Crystal  Symmetry  System  Theory  Remark  Result
Ta  Im-3m  zinc impurity atoms dissolved  optB86b-vdW on r2SCAN geometries  the same calculation in r2SCAN missed its lab check  equilibrium interstitial diffusion activation energy Q, measured from its lowest-energy site 3.78 eV
CuCp adsorbed on Al/Cu-terminated η2-CuAl(001) (axes b < c < a)  -  -  r2SCAN+rVV10//rev-vdW-DF2  the same calculation in rev-vdW-DF2 missed its lab check  formation energy with Cu(s), CH4(g) and H2(g) as reference states 5.90 eV
MoN  Pnma  Pd diffusion via vacancies, on Mo's site, paired with a vacancy of Mo, axes b < c < a, rich limits set by the pure elements or spontaneous vacancies, ignoring other compounds  r²SCAN  this method missed its lab check; the perfect host can distort, which makes this less sure; a structure wasn't relaxed in its final electronic state; diffusion in real samples may be far faster  diffusion activation energy at the equilibrium vacancy concentration under Mo-rich conditions 3.23 eV; diffusion activation energy at the equilibrium vacancy concentration under N-rich conditions 2.20 eV
reaction Ru(PhEt)(chd)* → Ru(cyclo[C(CH2CH2)CHCHCHCHCH])(chd)* + H* on Ru(10-15) precovered with 5.9 CO per nm²  -  1.69 nm² cell, PhEt: ethylbenzene, chd: 1,3-cyclohexadiene  rev-vdW-DF2  -  dTS(C-H), breaking bond 1.58 Å; rigid-slab imaginary frequency at the first-order saddle point, given as a positive number 889 cm⁻¹; total net Bader charge of the adsorbed species in the TS geometry -0.27 e; ΔZPE‡ (forward) -0.16 eV
defect-free freestanding 1H-MoSe2 monolayer with one He atom on it  -  in its well within the opening  RPBE-D3(0) on r2SCAN+rVV10 geometries  -  largest antiparallel atomic moment, magnitude in the PAW sphere 0.65 Bohr magnetons; largest local magnetic moment (magnitude, within the PAW sphere) 0.65 Bohr magnetons
non-crystalline In-Ga oxide of metal composition In:Ga = 2:1  -  In atom (bonded to 5 O; to 6 O without the defect; 3.12 Å from the defect) at two interstitial H from a split H2 (charge 0; as one H on metal and a hydroxyl; the metals nearest to either H are In at 1.7 Å, Ga at 2.5 Å, In at 2.7 Å, In at 2.8 Å and In at 3.0 Å)  HSE06 on r2SCAN geometries  such values missed their lab check, which had only other elements; a learned potential made the glass  ¹¹⁵In C_Q 248 MHz
Ge-Ge + F complex at a regular bond near the GeO2/Ge(001) interface  -  1.1 Å into the Ge from interface 1  r²SCAN  one site in one model; the same calculation in HSE06 missed its lab check  defect level (+1/-1) above EV of germanium 0.08 eV
Al(C8H4O4)(H2O)4⁺ (aq)  -  octahedral, singlet, ligand bound by 2 carboxyl O; ligand, in any protonation state: phthalate  B3LYP-D4/C-PCM with no outer waters  -  Al-O(carboxy) bond length 1.825 Å; shortest Al–Ow bond distance 1.937 Å; d_max(Al–OH2) 1.951 Å
amorphous In-Ga-Zn oxide (In:Ga:Zn = 1:1:2)  -  O atom (neighbours Ga at 1.94 Å (which has 4 O), Zn at 2.00 Å (4 O), Zn at 2.02 Å (3 O), Zn at 2.04 Å (4 O); 2.5 Å from the defect) at an O vacancy (charge 0; the missing O was bonded to 2 In and 2 Zn; nearest metals Zn at 1.6 Å, In at 1.9 Å, In at 2.4 Å, Zn at 2.6 Å and Ga at 3.3 Å)  HSE06 on r2SCAN geometries  such values missed their lab check; a learned potential made the glass  NQCC C_Q for ¹⁷O 2.48 MHz; ηQ 0.83
Si(111) with a full monolayer of atomic H in atop positions  -  ordered monolayer of the alkene C8H7F9 (Si-H* + R-CH=CH2 → Si-CH2CH2R*, R = 1H,1H,2H,2H-perfluorohexyl), 2.23 molecules per nm², 2 per cell  optB88-vdW on rev-vdW-DF2 geometries  this kind of calculation missed its lab check; such changes were mostly too negative  Φ_coated − Φ_uncoated (step in E_vac at zero band bending) -0.16 eV
β-Si3N4(0001) with a mixed termination of 6.0 OH nm⁻² and 6.0 NH nm⁻²  -  etch step (*N)Si(OH)3 + H2O(g) → *NH + Si(OH)4(g) (H2O breaking the last Si-N back bond; once the site has reacted with 2 H2O), 1.50 nm² cell  rev-vdW-DF2//r2SCAN+rVV10  not checked against measurements; the reference surface relaxed to a lower form; the surface is metastable, as it has a lower form  E_ads of the reactant (negative if bound) -0.62 eV; E_rxn (non-interacting products minus non-interacting reactants) -0.02 eV; energy change on forming the adsorbed products from the separated reactants -1.10 eV; E_des of the gaseous product 1.07 eV
NiSi  Pnma  off-center O on Ni's site  GGA-PBEsol  not checked against measurements  formation energy above that of the most favorable O site, at the Ni-rich extreme where the formation energy of a native defect falls to zero 0.30 eV